Computed values

LAK on r2SCAN geometries predicts that an O atom (bonded to 3 Ga; 2.98 Å from the defect) at an O vacancy (charge 0; the missing O was bonded to 1 In and 2 Ga; nearest metals In at 1.1 Å, Ga at 1.5 Å, Ga at 3.2 Å, Ga at 3.3 Å and Ga at 3.4 Å) in amorphous 1:4:1 indium-gallium-zinc oxide (remark: such values missed their lab check; a learned potential made the glass; includes a lasting rearrangement of the glass) has a quadrupole coupling C_Q of ¹⁷O of 6.22 MHz.
r2SCAN with semicore states predicts that a Zn atom (bonded to 4 O at 1.91 to 2.18 Å) in amorphous InGaZnO4 (defect-free, quenched sample 5) (remark: such values missed their lab check; a learned potential made the glass) has a quadrupole coupling C_Q of ⁶⁷Zn of 44.6 MHz.
ωB97M-V/C-PCM//B3LYP-D4 gives aqueous-phase Si-N cleavage by HF + H3PO4 in Si(NH2)3-N(SiH3)2 (SiN cluster model) (explicit solvation by 3 extra waters, 1 molar etchant in preassociated form, associative channel, distinct from the lowest channel identified) (remark: this method missed its lab check; ωB97M-V's Si-N barriers are far below those from measured etch rates) a Gibbs energy barrier at 25 °C (largest rise from the reactants or any minimum reached first) of 120.2 kJ/mol.
DFT-r2SCAN gives interstitial H in amorphous In-Ga-O with an In/Ga atomic ratio of 1/5 (total charge -1, r(H–Ga) = 1.74 Å, r(H–In) = 1.95 Å, r(H···O) = 2.43 Å to the nearest O) (remark: a learned potential made the glass; this method's wavenumbers just missed their lab check) a highest harmonic wavenumber of H of 1276 cm-1 and a Bader charge of H of -0.45 e.